Simulation summary

Compound & Space group & System & Method & Remark & Result \\
\hline
Pb2CdS3 & Imm2 & (100) surface, 8.4 Å film & HSE06 & - & calculated band-gap energy 1.9 eV \\
Ca$_{2}$H$_{3}$Br & P$\bar{3}$m1 & - & HSE06 & - & volume 15 Å³/atom \\
L12 Pt$_{3}$Ag & - & Ir$_{Ag}$, site fraction 1/8 & HSE06 & - & DOS within ~0.4 eV of E$_{F}$ 0.702 states/eV per atom \\
YHg$_{3}$ & P6$_{3}$/mmc & (0001) facet, 9.7-Å-thick slab & r2SCAN & - & average nearest-neighbor distance ⟨d$_{NN}$⟩ 3.084 Å; vertical distance between the film's topmost and bottommost nuclei 7.691 Å; minimum interatomic distance 3.049 Å \\
LiGaPb$_{2}$O$_{6}$ & P$\bar{3}$1m & (10$\bar{1}$0) facet, 18.7-Å-thick slab & PBEsol & - & surface energy per unit area 1.2 J m⁻² \\
HgSnSe & P3m1 & - & r²SCAN+D3(BJ) & - & calculated largest energy gap near the Fermi level 0.238 eV; calculated energy gap between occupied and unoccupied states 0.238 eV \\
SrWGaO5 & C2/c & - & r2SCAN & - & formation energy per atom -2.5 eV/atom \\
HfTiNi$_{2}$ & R$\bar{3}$m & (11$\bar{2}$0) facet, 8.3-Å-thick slab & HSEsol & doubtful: it includes the strain energy of another functional's geometry & surface energy per unit area 2.2 J m⁻² \\
Ti$_{3}$CrAl$_{2}$C$_{2}$ & P3m1 & Sc$_{Ti}$ (site 3 of 3), site fraction 1/12 & r2SCAN & - & DOS within ~0.4 eV of E$_{F}$ 0.474 states/eV per atom \\
NbSe2 & P-6m2 & Sn substituting for Se (site 4 of 4), 1 in 24 & rVV10 & - & energy of substitution 1.7 eV \\
ZrPd$_{2}$In & - & (110) film, roughly 7 Å in thickness, outermost In sites occupied by Ga & PBEsol & doubtful & DOS within ~0.2 eV of E$_{F}$ 0.677 states/eV per atom \\
In2Al2PSb3 & P-4m2 & neutral Al-on-P antisite, 32-atom cell, from the pure elements & HSE06 & doubtful: it includes the strain energy of another functional's geometry & defect formation energy 2.5 eV \\